Calculated properties

Na₂NiPbO₄ (space group #10), F replacing O (F_{O}) (next to 3 Na, 2 Ni and 1 Pb), dopant: F, 25% by r2SCAN => total magnetization of the cell 1 Bohr magnetons, maximum spin magnetic moment on a single atom 0.354 Bohr magnetons
Na₃AuO₂ (space group #136), Cd replacing Au (Cd_{Au}), site fraction 1/8 by r2SCAN+rVV10 => total magnetization of the cell 1 Bohr magnetons, maximum spin magnetic moment on a single atom 0.140 Bohr magnetons
Ni₃Sb₄O₆F₆ (space group #217), N replacing O (N_{O}), site fraction 1/12 by PBEsol (remark: not the ground state; doubtful: the moment doesn't fit the electron count, so bands are partly filled on this k-mesh) => total magnetization of the cell 10.69 Bohr magnetons, maximum spin magnetic moment on a single atom 1.626 Bohr magnetons
ScNiF₅ (space group #15), neutral He interstitial (Heᵢ), cell size N_atoms = 28 by r2SCAN+rVV10 (remark: not the ground state) => total magnetization of the cell 8 Bohr magnetons, maximum spin magnetic moment on a single atom 1.763 Bohr magnetons
SrCa₃O₄ (space group #221), Ag replacing Sr (Ag_{Sr}), site fraction 1/4 by MGGAC => total magnetization of the cell 1.02 Bohr magnetons, maximum spin magnetic moment on a single atom 0.364 Bohr magnetons
GeHfO₃ (space group #160), Ag replacing Ge (Ag_{Ge}), site fraction 1/7 by rev-vdW-DF2 => total magnetization of the cell 0.998 Bohr magnetons, maximum spin magnetic moment on a single atom 0.087 Bohr magnetons
tetragonal tungstia (space group #130), Hf replacing W (Hf_{W}), site fraction 1/8 by PBEsol (remark: doubtful: the moment doesn't fit the electron count, so bands are partly filled on this k-mesh) => total magnetization of the cell 0.664 Bohr magnetons, maximum spin magnetic moment on a single atom 0.068 Bohr magnetons
Ca₂Al₂Se₅ (space group #164), Ge replacing Al (Ge_{Al}), site fraction 1/8 by PBEsol+D3(BJ) (remark: doubtful: the moment doesn't fit the electron count, so bands are partly filled on this k-mesh) => total magnetization of the cell 0.555 Bohr magnetons, maximum spin magnetic moment on a single atom 0.078 Bohr magnetons
B-divanadium pentoxide (space group #15), Pt replacing vanadium (Pt_{V}), dopant: Pt, 25% by HLE16 => total magnetization of the cell 1 Bohr magnetons, maximum spin magnetic moment on a single atom 0.623 Bohr magnetons
NiTeO₂ (space group #1), neutral Ni vacancy (V_{Ni}) (site 4 of 4), cell size N_atoms = 32 by PBEsol (remark: doubtful: the moment doesn't fit the electron count, so bands are partly filled on this k-mesh) => total magnetization of the cell 1.723 Bohr magnetons, maximum spin magnetic moment on a single atom 1.125 Bohr magnetons
Ti₂VO₆ (space group #136), neutral Ti on the vanadium site (Ti_{V}), cell size N_atoms = 36 by OFR2 => total magnetization of the cell 3 Bohr magnetons, maximum spin magnetic moment on a single atom 0.923 Bohr magnetons
Cd3Zn2Te5 (space group Cm), Ga substituting for Cd (site 3 of 3), 1 in 9 by HSE03 (remark: doubtful) => total magnetization of the cell 0.500 Bohr magnetons, maximum spin magnetic moment on a single atom 0.113 Bohr magnetons
Rb₂HfClBr₅ (space group #107), Te replacing Br (Te_{Br}) (5-fold site), site fraction 1/20 by r2SCAN => total magnetization of the cell 1 Bohr magnetons, maximum spin magnetic moment on a single atom 0.534 Bohr magnetons
NaInSeTe (space group #9), Sb replacing Te (Sb_{Te}), site fraction 1/8 by PBEsol => total magnetization of the cell 1 Bohr magnetons, maximum spin magnetic moment on a single atom 0.320 Bohr magnetons
potassium tribromide (space group #166), neutral Br vacancy (V_{Br}) (2-fold site), cell size N_atoms = 32 by r2SCAN => total magnetization of the cell 0.964 Bohr magnetons, maximum spin magnetic moment on a single atom 0.296 Bohr magnetons
TiBiSe2 (space group P-6m2), neutral Ti-on-Bi antisite, 36-atom cell by PBEsol (remark: doubtful) => total magnetization of the cell 4.097 Bohr magnetons
Hf₂Zr₃S₇Se₃, vanadium replacing Hf (next to 2 S and 4 Se) in a sheet, site fraction 1/4 by vdW-DF-C09 => total magnetization of the cell 1 Bohr magnetons, maximum spin magnetic moment on a single atom 1.044 Bohr magnetons
ScMnRh2 (space group Fm-3m), Au substituting for Rh, 1 in 16 by HSEsol (remark: doubtful) => total magnetization of the cell 38.73 Bohr magnetons
In₈P₇As (space group #38), neutral In vacancy (V_{In}) (site 2 of 6), cell size N_atoms = 32 by r2SCAN (remark: doubtful: the moment doesn't fit the electron count, so bands are partly filled on this k-mesh) => total magnetization of the cell 0.716 Bohr magnetons, maximum spin magnetic moment on a single atom 0.104 Bohr magnetons
AgHg2InTe4 (space group I-42m), Bi substituting for Te, 1 in 16 by r2SCAN (remark: doubtful: the moment doesn't fit the electron count, so bands are partly filled on this k-mesh) => total magnetization of the cell 0.711 Bohr magnetons, maximum spin magnetic moment on a single atom 0.138 Bohr magnetons
KGdPdO₃ (space group #12), neutral Pd interstitial (Pdᵢ), cell size N_atoms = 36 by r2SCAN => total magnetization of the cell 42 Bohr magnetons, maximum spin magnetic moment on a single atom 6.746 Bohr magnetons
CaAg₂GeF₈ (space group #65), neutral Ge on the Ag site (Ge_{Ag}), cell size N_atoms = 24 by N12 (remark: doubtful: the moment doesn't fit the electron count, so bands are partly filled on this k-mesh) => total magnetization of the cell 0.505 Bohr magnetons, maximum spin magnetic moment on a single atom 0.163 Bohr magnetons
SiO2 (space group P1), Nb substituting for Si (site 2 of 4), 1 in 16 by r2SCAN => total magnetization of the cell 1 Bohr magnetons, maximum spin magnetic moment on a single atom 0.706 Bohr magnetons
hexagonal GeSb4Te7 (space group P-3m1), Ta substituting for Sb (site 2 of 2), 1 in 12 by r2SCAN+rVV10 => total magnetization of the cell 2 Bohr magnetons, maximum spin magnetic moment on a single atom 1.224 Bohr magnetons
KBOC (space group #160), Ba replacing K (Ba_{K}), site fraction 1/9 by PBEsol => total magnetization of the cell 1 Bohr magnetons, maximum spin magnetic moment on a single atom 0.107 Bohr magnetons
barium bismuth oxyborate (space group #2), neutral B vacancy (V_{B}), cell size N_atoms = 28 by PBEsol => total magnetization of the cell 1 Bohr magnetons, maximum spin magnetic moment on a single atom 0.486 Bohr magnetons
MnGa2O4 (space group I-4), Fe substituting for Mn, 1 in 5 by PBEsol => total magnetization of the cell 24.07 Bohr magnetons, maximum spin magnetic moment on a single atom 4.083 Bohr magnetons
Zr₃GeO₈ (space group #121), Mg replacing Ge (Mg_{Ge}), site fraction 1/4 by r2SCAN+D3(BJ) => total magnetization of the cell 2 Bohr magnetons, maximum spin magnetic moment on a single atom 0.112 Bohr magnetons
orthorhombic diantimony trisulfide, Mn replacing Sb (Mn_{Sb}) (5-fold site), site fraction 1/16 by r2SCAN+rVV10 => total magnetization of the cell 4 Bohr magnetons, maximum spin magnetic moment on a single atom 3.737 Bohr magnetons
Hf₂ZrS₂Se₄ (space group #164), Ta replacing Zr (Ta_{Zr}), site fraction 1/4 by r2SCAN+D3(BJ) (remark: doubtful: the moment doesn't fit the electron count, so bands are partly filled on this k-mesh) => total magnetization of the cell 0.778 Bohr magnetons, maximum spin magnetic moment on a single atom 0.299 Bohr magnetons
chalcopyrite AgInS2 (space group I-42d), Zr substituting for Ag, 1 in 10 by LDA (remark: doubtful: the moment doesn't fit the electron count, so bands are partly filled on this k-mesh) => total magnetization of the cell 1.991 Bohr magnetons, maximum spin magnetic moment on a single atom 1.012 Bohr magnetons
Sr₃YRhO₆ (space group #167), Ca replacing Y (Ca_{Y}), site fraction 1/4 by PBEsol => total magnetization of the cell 0.955 Bohr magnetons, maximum spin magnetic moment on a single atom 0.185 Bohr magnetons